Calculated properties

formula & symmetry & case & theory & electronic DOS in a window of about ±0.2 eV centered on the Fermi energy [states/eV per atom] \\
\hline
tantalum boride (Ta$_{3}$B$_{2}$) & P4/mbm & - & HSE12s & 0.226 \\
RuPt & R-3m & (11-20) surface, 4.1 Å film & MS-PBEl & 1.827 \\
Ca-Au-Zn compound CaAu$_{3}$Zn$_{3}$ & - & (0001) slab, roughly 10 angstroms thick, using the ordered phase's crystallographic axes, outermost calcium atoms replaced by barium & PBEsol & 0.361 \\
Ca2Ni2GaC & Immm & (100) surface, 8.0 Å film & TASK & 0.654 \\